{"compound": "CaTe (100) (Fm-3m)/ZrO2 (001) (P4_2/nmc)", "method": "r2SCAN+rVV10 with HSE06 band edges", "valence band lineup (CaTe measured from ZrO2) [eV]": 3.90, "conduction band lineup (CaTe measured from ZrO2) [eV]": 0.236}
{"compound": "BiInO3 (110) (Pna2_1)/NdB3O6 (10-1) (C2/c)", "method": "r2SCAN+rVV10 with HSE06 band edges", "remark": "4f levels left out", "valence band lineup (BiInO3 measured from NdB3O6) [eV]": 0.960, "conduction band lineup (BiInO3 measured from NdB3O6) [eV]": -2.65}
{"compound": "Gd3BiO3 (100) (C2/m)/NaCl (100) (Fm-3m)", "method": "r2SCAN+rVV10 with HSE06 band edges", "remark": "4f levels left out", "valence band lineup (Gd3BiO3 measured from NaCl) [eV]": 6.07, "conduction band lineup (Gd3BiO3 measured from NaCl) [eV]": 0.00678}
{"compound": "R-3c NdAlO3(10-14) on I-42d CuInS2(110)", "method": "r2SCAN+rVV10 with HSE06 band edges", "remark": "4f levels left out", "valence band lineup (NdAlO3 measured from CuInS2) [eV]": -3.00, "conduction band lineup (NdAlO3 measured from CuInS2) [eV]": 1.49}
{"compound": "ThO2 (111) (Fm-3m)/MoSe2 (0001) (P6_3/mmc)", "method": "r2SCAN+rVV10 with HSE06 band edges", "valence band lineup (ThO2 measured from MoSe2) [eV]": -1.84, "conduction band lineup (ThO2 measured from MoSe2) [eV]": 2.79}
{"compound": "SnS2 (0001) (P-3m1)/Sr3P2O8 (0001) (R-3m)", "method": "r2SCAN+rVV10 with HSE06 band edges", "valence band lineup (SnS2 measured from Sr3P2O8) [eV]": -1.10, "conduction band lineup (SnS2 measured from Sr3P2O8) [eV]": -6.35}
{"compound": "Ca3WO6 (10-1) (P2_1/c)/La2O3 (110) (Ia-3)", "method": "r2SCAN+rVV10 with HSE06 band edges", "valence band lineup (Ca3WO6 measured from La2O3) [eV]": -0.432, "conduction band lineup (Ca3WO6 measured from La2O3) [eV]": -0.723}
{"compound": "Ar (100) (Fm-3m)/SrSiO3 (100) (C2/c), coincidence cell 2", "method": "r2SCAN+rVV10 with HSE06 band edges", "valence band lineup (Ar measured from SrSiO3) [eV]": -4.36, "conduction band lineup (Ar measured from SrSiO3) [eV]": -0.408}
{"compound": "CaWO4 (001) (I4_1/a)/GeSb2Te4 (0001) (R-3m)", "method": "r2SCAN+rVV10 with HSE06 band edges", "valence band lineup (CaWO4 measured from GeSb2Te4) [eV]": -3.77, "conduction band lineup (CaWO4 measured from GeSb2Te4) [eV]": 1.59}
{"compound": "Xe (111) (Fm-3m)/AgScSe2 (10-10) (P-3m1)", "method": "r2SCAN+rVV10 with HSE06 band edges", "valence band lineup (Xe measured from AgScSe2) [eV]": -2.65, "conduction band lineup (Xe measured from AgScSe2) [eV]": 2.97}
{"compound": "F-43m BAs(110) on R-3 ZnSnF6(01-12)", "method": "r2SCAN+rVV10 with HSE06 band edges", "valence band lineup (BAs measured from ZnSnF6) [eV]": 5.23, "conduction band lineup (BAs measured from ZnSnF6) [eV]": 0.655}
{"compound": "F-43m LiZnP(110) on Fd-3m Ge(110)", "method": "r2SCAN+rVV10 with HSE06 band edges", "valence band lineup (LiZnP measured from Ge) [eV]": -0.793, "conduction band lineup (LiZnP measured from Ge) [eV]": 0.388}